Simulation summary

According to r²SCAN, hexagonal HfIrGa in P-62m has a single-crystal elastic constant C11 of 329 GPa, a single-crystal elastic constant C12 of 153 GPa, a single-crystal elastic constant C13 of 146 GPa, a single-crystal elastic constant C33 of 201 GPa and a single-crystal elastic constant C44 of 101 GPa.

According to r²SCAN+rVV10, triclinic ordered TeIBr in P1 has a mh* at 32° from [1−11] of 0.50 mₑ, a mh* at 15° from [10−1] of 2.0 mₑ and a hole effective mass at 18° from the b axis of 5.7 mₑ.

According to r²SCAN, Sr8MgAl2 in Immm has an Al 3p orbital occupancy per atom of 3.6 and an Al 3p-band center vs. EF (occupied states) of -0.93 eV.

At the r²SCAN level, hexagonal ScHf in P-6m2 shows a total spin moment M_spin with spin–orbit coupling (SOC) of 0.13 μB per formula unit.

At the r²SCAN+rVV10 level, hexagonal La10Bi3Te3 in P-62m shows a Re εr at 633 nm wavelength of -0.43 and an imaginary part of the relative permittivity at 633 nm of 8.3.

According to r²SCAN, tetragonal Ca2Ni3RuSi4 in P-4m2 has a partial DOS of Ca 3d states at EF per eV and Ca atom of 0.35, a partial DOS of Ni 3d states at EF per eV and Ni atom of 0.38, a partial DOS of Ru 4d states at EF per eV and Ru atom of 0.50 and a partial DOS of Si 3p states at EF per eV and Si atom of 0.34.

According to r²SCAN + SOC, monoclinic Na2AgPaSe4 in P2/m has an electronic band gap at the r2SCAN+SOC level of 0.38 eV.

According to r²SCAN, monoclinic RuRh2Pt6 in C2/m has an absolute value of the spin moment μS at the Ru site (SOC included) of 0.85 μ_B, an absolute value of the spin moment μS at the Rh site (SOC included) of 0.34 μ_B and an absolute value of the spin moment μS at the Pt site (SOC included) of 0.11 μ_B.

At the r²SCAN+rVV10 shifted to the HSE06 gap level, triclinic TlNbH2Cl8 in P-1 shows a direct absorption onset at α = 1 μm⁻¹ of 3.16 eV, a calculated absorption onset energy minus bandgap of 0.12 eV, a direct absorption onset at α = 10 μm⁻¹ of 3.21 eV, an α at 589 nm (direct transitions only) of 0.00 per μm and a maximum theoretical PV efficiency for a 0.5-micrometer-thick absorber (direct absorption only) of 2.9 %.

At the r²SCAN+U level, Cu2SbF8 in C2/m shows an absolute value of the spin moment μS at the Cu site (SOC included) of 0.42 μ_B and a total spin moment M_spin with spin–orbit coupling (SOC) of 0.99 μB per formula unit.

At the r²SCAN level, tetragonal Pd5CuAs in P4/mmm shows a ρ × λ (worst axis) of 13.1 ×10⁻¹⁶ Ω m².

According to r²SCAN+rVV10, Ba4TiAs4 in P-43n has an energy above the ground-state hull of 0.0 meV atom⁻¹, a cohesive energy of 4.26 eV atom⁻¹ and a density of 4.89 g/cm^3.